First-principles data

GGA-PBEsol run on TiRu₅Si₄(101) [P4/mmm, #123], 8.6 Å film finished: electronic DOS in a window of about ±0.2 eV centered on the Fermi energy = 0.509 states/eV per atom
r²SCAN run on Sc2TiRh5B2 [P4/mbm], Hf substituting for Sc, 1 in 8 finished: ΔE_sub = 0.33 eV
r²SCAN run on MnFe3Co [Imm2], (100) surface, 6.0 Å film finished: electronic DOS in a window of about ±0.2 eV centered on the Fermi energy = 0.890 states/eV per atom, spin polarization near the Fermi level = -63.44 %, largest atomic spin magnetic moment = 3.783 Bohr magnetons
HSE12 run on NaLi2LaP2 [P-3m1], (11-20) surface, 6.4 Å film finished: E_vac − E_CBM = 2.60 eV
r²SCAN run on In₅Se₆ [C2/m, #12], substitutional Cl impurity at the Se site (site 2 of 2), 16.7% Cl finished: electronic DOS in a window of about ±0.4 eV centered on the Fermi energy = 0.027 states/eV per atom
r2SCAN+rVV10 run on InAu₂SnBi [C2/m, #12] (remark: doubtful: it includes the strain energy of another functional's geometry) finished: E_f = -0.10 eV atom⁻¹
HSE run on Lu₂S₂Te [Immm, #71] finished: calculated maximum gap around the Fermi energy = 2.466 eV, calculated E_gap (HOMO-LUMO) = 2.466 eV
r2SCAN+D3(BJ)-ATM run on SiC₂N₄ [Pn-3m, #224], substitutional Mo impurity at the Si site, 1 in 8 finished: net magnetic moment of the simulation cell (spin only) = 2 Bohr magnetons, largest atomic spin magnetic moment = 0.919 Bohr magnetons
HSEsol run on Co₅Pt₂(001) [C2/m, #12], 11.4 Å film finished: total magnetic moment per atom = 1.58 μB per atom
GGA-PBEsol run on NbVSb₄ [Cm, #8] finished: minimum optical phonon frequency ω_min at the Γ point (imaginary modes negative) = 90.89 1/cm
r2SCAN+rVV10 run on YScIr(001) [Pnma, #62], 8.6 Å film finished: electronic DOS in a window of about ±0.2 eV centered on the Fermi energy = 0.886 states/eV per atom
HSE run on HfNb₃C₄ [Cmmm, #65], substitutional Ti impurity at the Nb site (site 1 of 2), 1 in 12 finished: ΔE_sub = -0.70 eV